Computed values

1. Cu2FeGeSe4(111) slab (I-42m, No. 121): r2SCAN (remark: may be polar) surface energy 0.48 J/m²
2. strontium yttrium niobium oxide (Sr2YNbO6) (Fm-3m, No. 225), (100) facet: r2SCAN+rVV10 surface energy 1.23 J/m²
3. kesterite Cu2BeSnS4(112) slab: r2SCAN (remark: may be polar) surface energy 0.54 J/m²
4. Th2N2Te(001) slab (I4/mmm, No. 139): r2SCAN (remark: may be polar) surface energy 1.57 J/m²
5. hafnium zirconium aluminum nitride (Hf2ZrAlN) (Cmcm, No. 63), (001) facet: r2SCAN surface energy 2.03 J/m²
6. indium telluride (In2Te) (P-3m1, No. 164), (10-10) facet: r2SCAN+rVV10 surface energy 0.40 J/m²
7. Sc8As4Se3(010) slab (C2/m, No. 12): r2SCAN surface energy 0.67 J/m²
8. 1T-WS2 (P-3m1), (10-10) surface: r2SCAN+rVV10 (remark: perhaps lowered by a distortion) surface energy 0.24 J/m²
9. magnesium palladium telluride (MgPd5Te) (P4/mmm, No. 123), (113) facet: PBEsol surface energy 1.33 J/m²
10. NbIBr2Cl(013) slab (Immm, No. 71): r2SCAN+rVV10 surface energy 0.13 J/m²
11. intermetallic PrYCo4(111) slab (F-43m, No. 216): r2SCAN surface energy 1.11 J/m²
12. AgZnGaTe3 (P-4), (102) surface: r2SCAN+rVV10 surface energy 0.48 J/m²
13. scandium hafnium antimonide (ScHf2Sb) (I-4, No. 82), (100) facet: r2SCAN surface energy 1.48 J/m²
14. KSbS2(011) slab (P21/c, No. 14): r2SCAN+rVV10 surface energy 0.27 J/m²
15. V3CAs (Cmcm), (010) surface: r2SCAN surface energy 1.67 J/m²
16. HfTa5Nb6 (Immm), (001) surface: r2SCAN surface energy 2.23 J/m²
17. cobalt germanide (CoGe2) (Cmce, No. 64), (210) facet, without spin polarization: r2SCAN surface energy 1.21 J/m²
18. chalcopyrite BeSnAs2(114) slab (I-42d, No. 122): r2SCAN (remark: may be polar) surface energy 0.92 J/m²
19. yttrium aluminum oxide (Y5Al2O2) (Imma, No. 74), (011) facet: r2SCAN surface energy 0.98 J/m²
20. intermetallic SrLa5In6(123) slab (Immm, No. 71): r2SCAN surface energy 0.81 J/m²
21. intermetallic Ca2Sn(001) slab (Pnma, No. 62): r2SCAN surface energy 0.70 J/m²
22. Pd2Sb (Cmc21), (112) surface: r2SCAN surface energy 0.97 J/m²
23. intermetallic BaPdGa6(112) slab (P4/mmm, No. 123): r2SCAN surface energy 0.93 J/m²
24. tantalum nickel phosphide (TaNi4P2) (P42/mnm, No. 136), (221) facet, without spin polarization: r2SCAN surface energy 1.92 J/m²